| Formula | Symmetry | Case | Functional | Result | experimental value |
|---|---|---|---|---|---|
| orthorhombic Sr₂Si | Pnma | - | r2SCAN+rVV10 with independent particles and HSE06's gap | polarization anisotropy of the absorption onset 0.67 eV; independent-particle electronic dielectric constant 12.55; maximum theoretical power conversion efficiency (PCE) of a solar absorber layer 500 nm thick 24.5 %; α at λ = 589 nm 52.47 per μm | - |
| orthorhombic Ba2SiO4 | Pnma | gap: HSE06, wavelength: 589, thickness: 500 | r2SCAN with independent particles and HSE06's gap | polarization anisotropy of the absorption onset 0.25 eV; α at λ = 589 nm 0.00 per μm; maximum theoretical power conversion efficiency (PCE) of a solar absorber layer 500 nm thick 0.0 %; independent-particle electronic dielectric constant 3.23; Abbe value 54.3 | - |
| GaAl2Sb3 | Cc | gap: HSE06, wavelength: 1550, thickness: 500 | r2SCAN with independent particles and HSE06's gap | polarization anisotropy of the absorption onset 0.01 eV; α at λ = 1550 nm 0.00 per μm; maximum theoretical power conversion efficiency (PCE) of a solar absorber layer 500 nm thick 21.4 %; independent-particle electronic dielectric constant 10.86 | - |
| low-temperature V₃O₅ | - | - | r2SCAN+U with independent particles and r2SCAN+U's gap | polarization anisotropy of the absorption onset 0.10 eV; independent-particle electronic dielectric constant 9.68; α at λ = 589 nm 17.76 per μm; maximum theoretical power conversion efficiency (PCE) of a solar absorber layer 50 nm thick 10.8 % | electronic permittivity 3.3 (semiconducting low-temperature phase, single crystal, 296 K, reflectance spectra) |
| La₂PtO₄ | Cmce | gap: HSE06, wavelength: 193, thickness: 500 | r2SCAN with independent particles and HSE06's gap | polarization anisotropy of the absorption onset 0.50 eV; α at λ = 193 nm 55.31 per μm; maximum theoretical power conversion efficiency (PCE) of a solar absorber layer 500 nm thick 7.3 %; independent-particle electronic dielectric constant 5.77 | - |
| CuAlSnS₄ | Imma | gap: HSE06, wavelength: 589, thickness: 500 | r2SCAN with independent particles and HSE06's gap | polarization anisotropy of the absorption onset 0.12 eV; α at λ = 589 nm 4.08 per μm; maximum theoretical power conversion efficiency (PCE) of a solar absorber layer 500 nm thick 28.1 %; independent-particle electronic dielectric constant 7.50 | - |
| NaSbTe₂ | R-3m | - | r2SCAN with independent particles and HSE06's gap | polarization anisotropy of the absorption onset 0.03 eV; independent-particle electronic dielectric constant 15.51; maximum theoretical power conversion efficiency (PCE) of a solar absorber layer 500 nm thick 23.5 %; α at λ = 589 nm 28.74 per μm | - |
| zincospiroffite (Zn₂Te₃O₈) | - | gap: HSE06, wavelength: 589, thickness: 500 | r2SCAN with independent particles and HSE06's gap | polarization anisotropy of the absorption onset 0.05 eV; α at λ = 589 nm 0.00 per μm; maximum theoretical power conversion efficiency (PCE) of a solar absorber layer 500 nm thick 0.0 %; independent-particle electronic dielectric constant 4.05; Abbe value 26.8 | - |
| La3GaSe6 | Cmc21 | - | r2SCAN with independent particles and HSE06's gap | polarization anisotropy of the absorption onset 0.08 eV; independent-particle electronic dielectric constant 6.53; maximum theoretical power conversion efficiency (PCE) of a solar absorber layer 500 nm thick 8.1 %; α at λ = 589 nm 0.00 per μm | - |
| Ca2TmNbO6 | Imm2 | gap: HSE06, wavelength: 193, thickness: 500 | r2SCAN with independent particles and HSE06's gap | polarization anisotropy of the absorption onset 0.14 eV; α at λ = 193 nm 70.77 per μm; maximum theoretical power conversion efficiency (PCE) of a solar absorber layer 500 nm thick 0.0 %; independent-particle electronic dielectric constant 3.84; Abbe value 32.6 | - |
| Ta₃O₇F | Cmm2 | gap: HSE06, wavelength: 450, thickness: 500 | r2SCAN with independent particles and HSE06's gap | polarization anisotropy of the absorption onset 0.10 eV; α at λ = 450 nm 0.00 per μm; maximum theoretical power conversion efficiency (PCE) of a solar absorber layer 500 nm thick 0.0 %; independent-particle electronic dielectric constant 4.55; Abbe value 26.7 | - |
| In₃AlP₄ | I-42m | - | r2SCAN+rVV10 with independent particles and HSE06's gap | polarization anisotropy of the absorption onset 0.06 eV; independent-particle electronic dielectric constant 8.58; α at λ = 589 nm 1.02 per μm | - |
| MgCN₂ | R-3m | - | r2SCAN with independent particles and HSE06's gap | polarization anisotropy of the absorption onset 0.09 eV; independent-particle electronic dielectric constant 3.52; maximum theoretical power conversion efficiency (PCE) of a solar absorber layer 500 nm thick 0.0 %; α at λ = 589 nm 0.00 per μm | - |
| Ba₃Ru₂O₉ | C2/c | gap: HSE06, wavelength: 589, thickness: 30 | r2SCAN+U with independent particles and HSE06's gap | polarization anisotropy of the absorption onset 0.04 eV; α at λ = 589 nm 19.00 per μm; maximum theoretical power conversion efficiency (PCE) of a solar absorber layer 30 nm thick 10.4 %; independent-particle electronic dielectric constant 6.01 | - |
| Al₂MoO₆ | P4₂/mnm | - | r2SCAN with independent particles and G0W0's gap | polarization anisotropy of the absorption onset 0.37 eV; independent-particle electronic dielectric constant 5.17; maximum theoretical power conversion efficiency (PCE) of a solar absorber layer 500 nm thick 1.8 %; α at λ = 589 nm 0.00 per μm | - |
| inverse spinel NiFe₂O₄ | Imma | gap: HSE06, wavelength: 589, thickness: 50 | r2SCAN+U with independent particles and HSE06's gap | polarization anisotropy of the absorption onset 0.06 eV; α at λ = 589 nm 0.00 per μm; maximum theoretical power conversion efficiency (PCE) of a solar absorber layer 50 nm thick 1.3 %; independent-particle electronic dielectric constant 5.10; Abbe value 11.9 | NiFe2O4 (spinel, Fd-3m): electronic permittivity 7 (at 5000 nm, real part at about 5 um, above lattice modes, infrared optical constants) |
| CuBS₂ | I-42d | - | r2SCAN+rVV10 with independent particles and HSE06's gap | polarization anisotropy of the absorption onset 0.24 eV; independent-particle electronic dielectric constant 7.22; maximum theoretical power conversion efficiency (PCE) of a solar absorber layer 500 nm thick 1.7 %; α at λ = 589 nm 0.00 per μm | - |
| Sc₂Ge₂O₇ | Fd-3m | gap: own, wavelength: 193, thickness: 500 | r2SCAN with independent particles and r2SCAN0's gap | polarization anisotropy of the absorption onset 0.00 eV; α at λ = 193 nm 0.00 per μm; maximum theoretical power conversion efficiency (PCE) of a solar absorber layer 500 nm thick 0.0 %; independent-particle electronic dielectric constant 3.67; Abbe value 60.4 | - |
| CaSn₄Te₅ | R-3m | - | r2SCAN+rVV10 with independent particles and HSE06's gap | polarization anisotropy of the absorption onset 0.39 eV; independent-particle electronic dielectric constant 24.88; maximum theoretical power conversion efficiency (PCE) of a solar absorber layer 500 nm thick 15.7 %; α at λ = 589 nm 77.27 per μm | - |
| MgTiN₂ | R-3m | - | r2SCAN with independent particles and HSE06's gap | polarization anisotropy of the absorption onset 0.50 eV; independent-particle electronic dielectric constant 8.68 | - |
| Cu₂BeGeS₄ | I-42m | gap: HSE06, wavelength: 589, thickness: 500 | r2SCAN with independent particles and HSE06's gap | polarization anisotropy of the absorption onset 0.41 eV; α at λ = 589 nm 2.79 per μm; maximum theoretical power conversion efficiency (PCE) of a solar absorber layer 500 nm thick 24.5 %; independent-particle electronic dielectric constant 6.81 | - |
| CdZn₃Se₄ | P-43m | - | r2SCAN with independent particles and HSE06's gap | polarization anisotropy of the absorption onset 0.00 eV; independent-particle electronic dielectric constant 6.12 | - |
| Zn₂SeS | P-4m2 | - | r2SCAN with independent particles and HSE06's gap | polarization anisotropy of the absorption onset 0.06 eV; independent-particle electronic dielectric constant 5.64 | - |
| Pb₂Pa₂O₇ | Cmmm | gap: HSE06, wavelength: 589, thickness: 500 | r2SCAN with independent particles and HSE06's gap | polarization anisotropy of the absorption onset 0.32 eV; α at λ = 589 nm 0.00 per μm; maximum theoretical power conversion efficiency (PCE) of a solar absorber layer 500 nm thick 0.0 %; independent-particle electronic dielectric constant 5.18; Abbe value 23.0 | - |
| xanthiosite (Ni₃(AsO₄)₂) | P2₁/c | gap: own, wavelength: 589, thickness: 50 | r2SCAN+U with independent particles and r2SCAN+U's gap | polarization anisotropy of the absorption onset 0.22 eV; α at λ = 589 nm 0.00 per μm; maximum theoretical power conversion efficiency (PCE) of a solar absorber layer 50 nm thick 0.0 %; independent-particle electronic dielectric constant 3.96; Abbe value 23.5 | - |
| SiSe₂ | Fdd2 | gap: HSE06, wavelength: 589, thickness: 500 | r2SCAN with independent particles and HSE06's gap | polarization anisotropy of the absorption onset 0.04 eV; α at λ = 589 nm 0.00 per μm; maximum theoretical power conversion efficiency (PCE) of a solar absorber layer 500 nm thick 2.0 %; independent-particle electronic dielectric constant 5.84; Abbe value 14.0 | - |
| wolframite-type NiMoO₄ | P2/c | - | r2SCAN+U with independent particles and r2SCAN+U's gap | polarization anisotropy of the absorption onset 0.14 eV; independent-particle electronic dielectric constant 6.77; α at λ = 589 nm 0.00 per μm; maximum theoretical power conversion efficiency (PCE) of a solar absorber layer 30 nm thick 5.0 % | - |
| CuZnW₂O₈ | P1 | gap: HSE06, wavelength: 589, thickness: 100 | r2SCAN+U with independent particles and HSE06's gap | polarization anisotropy of the absorption onset 0.04 eV; α at λ = 589 nm 0.00 per μm; maximum theoretical power conversion efficiency (PCE) of a solar absorber layer 100 nm thick 0.2 %; independent-particle electronic dielectric constant 4.61; Abbe value 29.2 | - |
| Cu₂Ga₂Te₃S | Fmm2 | - | r2SCAN with independent particles and HSE06's gap | polarization anisotropy of the absorption onset 0.22 eV; independent-particle electronic dielectric constant 9.97; maximum theoretical power conversion efficiency (PCE) of a solar absorber layer 30 nm thick 5.9 %; α at λ = 589 nm 11.76 per μm | - |
| Cr₈O₂₁ | P-1 | gap: own, wavelength: 612, thickness: 500 | r2SCAN with independent particles and r2SCAN's gap | polarization anisotropy of the absorption onset 0.39 eV; α at λ = 612 nm 17.23 per μm; maximum theoretical power conversion efficiency (PCE) of a solar absorber layer 500 nm thick 29.8 %; independent-particle electronic dielectric constant 6.42 | - |
| Li2ZrN2 | P-3m1 | gap: HSE06, wavelength: 589, thickness: 500 | r2SCAN with independent particles and HSE06's gap | polarization anisotropy of the absorption onset 0.08 eV; α at λ = 589 nm 0.00 per μm; maximum theoretical power conversion efficiency (PCE) of a solar absorber layer 500 nm thick 0.8 %; independent-particle electronic dielectric constant 6.40; Abbe value 12.5 | - |
| NiTeO₄ | P2₁/c | - | r2SCAN+U with independent particles and r2SCAN+U's gap | polarization anisotropy of the absorption onset 0.54 eV; independent-particle electronic dielectric constant 4.68; α at λ = 589 nm 0.18 per μm; maximum theoretical power conversion efficiency (PCE) of a solar absorber layer 30 nm thick 2.75 % | - |